First-principles data

TiCo2Ni in P4/mmm by HSE06 (remark: doubtful) => total magnetic moment per atom 0.45 μ_B/atom
Pt8Ni2ZnHg in I4/mmm by LDA => total magnetic moment per atom 0.21 μ_B/atom
La2CoNiO6 in R-3, +3.6% shear strain between [11-20] and [1-100] by r²SCAN => total magnetic moment per atom 0.30 μ_B/atom
Cu2NiSiO4 in P2/m, +0.8% uniaxial strain along [001] by LAK => total magnetic moment per atom 0.25 μ_B/atom